Simulation summary

| compound | symmetry | system | method | result |
|---|---|---|---|---|
| cubic CoCu₃ | Pm-3m | ferromagnetic alignment | LDA | total magnetic moment per atom 0.29 Bohr magnetons per atom |
| cubic Cs₂RbAsF₆ | Fm-3m | - | PET-MAD-S 1.6 (machine-learned potential) | Voigt–Reuss–Hill shear modulus 13.99 GPa; E_VRH 36.92 GPa; elastic modulus C11 73.77 GPa; elastic modulus C12 14.26 GPa; elastic modulus C44 7.98 GPa; Poisson's ratio (Hill) 0.320 |
| orthorhombic YIrGe₂ | Cmcm | 3 GPa | PBEsol | mean atomic volume 18.6 Å³ per atom |
| trigonal ScBi₃Sb₂Te₉ | P3m1 | uniaxial [11-20] strain of +1% | SevenNet-l3i5+D3(BJ) (machine-learned potential) | mean atomic volume 32.2 Å³ per atom |